Ga1 Y1 Zn2 [No. 194] was studied in GGA-PBEsol, where its mean atomic volume equals 18.0 Å^3/atom.
Cd1 Hg6 Te8 Zn1 [No. 6] was studied in PET-MAD-S 1.6 (machine-learned potential), where its mean atomic volume equals 34.5 Å^3/atom.
Within SevenNet-0 (machine-learned potential), Hf1 Nb3 O8 [No. 47] is found to have a mean atomic volume of 12.4 Å^3/atom.
Zr6MoW3 [Amm2] was studied in PET-MAD-S 1.6 (machine-learned potential), where its mean atomic volume equals 19.9 Å^3/atom.
Co4 Fe1 Pt5 [No. 47] was studied in r²SCAN, where its mean atomic volume equals 13.5 Å^3/atom.
Within r²SCAN, Cd2 Hg1 Te3 [No. 36] is found to have a mean atomic volume of 35.4 Å^3/atom.
Cl5 Rb2 Tl1 [No. 107] was studied in HSE06, where its mean atomic volume equals 35.7 Å^3/atom.
Au8 Sn1 [No. 139] was studied in SevenNet-l3i5 (machine-learned potential), where its mean atomic volume equals 18.8 Å^3/atom.